Simulation summary

formula, symmetry, system, functional, formation energy [eV per atom], experiment
CsAg₇Bi₈F₃₂, "P4/mmm, No. 123", no spin, r2SCAN0, -2.21, -
chromium orthoniobate, "I4₁md, No. 109", -, r2SCAN, -2.71, -
TlLuCl₆, "R3̄, No. 148", -, r2SCAN, -1.67, -
LaScGeTe, "P4₂/mmc, No. 131", -, r2SCAN, -1.24, -
Cs₂Ge₂O₃, "I2₁3, No. 199", -, HSE06, -1.42, -
Zn5Al18O32, R3m, -, HSE06, -2.89, -
Na₃ScCl₆, "P3̄1c, No. 163", no spin, r2SCAN+rVV10, -2.28, -
Rb₂PtH₄, "P4₂/mnm, No. 136", -, r2SCAN, -0.48, -
Hf₄Ge₆SbTe, "Amm2, No. 38", -, r2SCAN+rVV10, -0.59, -
LiScS₂, "R3̄m, No. 166", -, r2SCAN, -2.02, -
NaDyO₂, "I4₁/amd, No. 141", -, r2SCAN+rVV10, -3.13, -
CsTi₂Ta₂Ru₇Sb₆, "I4̄m2, No. 119", -, optB86b-vdW, -0.29, -
Ni₂SbTe, "P6̄m2, No. 187", -, r2SCAN, -0.20, -
tungsten(IV) sulfide, "R3m, No. 160", -, HSE06+D3, -0.91, "WS2 (hexagonal, P63/mmc): formation enthalpy -259.4 kJ/mol (298 K)"
SrLaRu₂O₆, "Pmn2₁, No. 31", -, r2SCAN, -2.23, -
Fr₂Si₄O₉, "P6₃/m, No. 176", -, HSEsol, -2.75, -